Computed values

Crystal	Case	Theory	Remark	Result
the aqueous cleavage of the Si-C bond of SiF3-CH2Cl (a cluster model of a low-k film, as made or after a plasma) by water	3 further explicit waters, in pure water, associative path	LC-ωPBE-D3(BJ)/SMD//B3LYP-D4	this method missed its lab check	Gibbs energy of the first intermediate relative to the separated reactants (adduct, 25 °C) 11.6 kJ/mol; Gibbs energy of the second intermediate relative to the separated reactants (adduct, 25 °C) 14.6 kJ/mol; Gibbs energy of the third transition state relative to the separated reactants (Si-C breaks and H transfer, 25 °C) 138.6 kJ/mol; Gibbs energy of the product complex relative to the separated reactants (25 °C) -86.1 kJ/mol
freestanding (101)-oriented tetragonal HfO$_{2}$ (P42/nmc) thin film with a thickness of 5 cation layers	indexed on a 3.6 × 3.6 × 5.2 Å cell, with 1 × (O replaced by 2 F) on each face per 45 Å² cell	one-shot HSE06 on r2SCAN+rVV10 orbitals and geometries	not checked against measurements; the bare film is only metastable; it may have no barrier to the lower form; only metastable	energy change from the bare film (per O replaced by 2 F, taking up HF and giving off H2O, negative if favorable) -2.486 eV; change in ionisation energy from the bare film (from the bulk band edge, mean of both faces) 0.77 eV